First-principles data

Ni3CoCa2 [R-3m, rhombohedral] by r²SCAN => volume 15.3 Å³/atom
FeTlF4 [P2_1/m, monoclinic] by r2SCAN+U => net moment 0.00 μB/atom
FeCs4S5 [P-1, triclinic], transition: Néel by r2SCAN linear response, mean field => mean-field Néel temperature by linear response 1995 K
YNi4In [F-43m] by GGA-PBE => energy of formation -0.39 eV/atom